Calculated properties

a-SiO2 with a surface OH coverage of 4.1 per nm², reaction O-[C6H15Si]* + Hf(NMe2)4 → O-Hf(NMe2)3* + [C6H15Si]NMe2 (Hf(NMe2)4 = tetrakis(dimethylamido)hafnium) at a full inhibitor layer of butyl(dimethylamino)dimethylsilane (bound by SiMe2(nBu)(NMe2) + H* → SiC6H15* + C2H7N; 2.1 per nm²), less one molecule per cell,, cell footprint 1.45 nm², gas pressure set to 10 Pa
functional: transition-state theory on rev-vdW-DF2//r²SCAN+rVV10
remark: not checked against measurements; an unconfirmed saddle; one patch of a glass that a learned potential made; the slab has a lower form; with estimated vibrations
log10 of the net rate per site in s⁻¹, ignoring competing reactions (150 °C): -19.7
log10 of the net rate per site in s⁻¹, ignoring competing reactions (250 °C): -17.0
log10 of the net rate per site in s⁻¹, ignoring competing reactions (350 °C): -15.1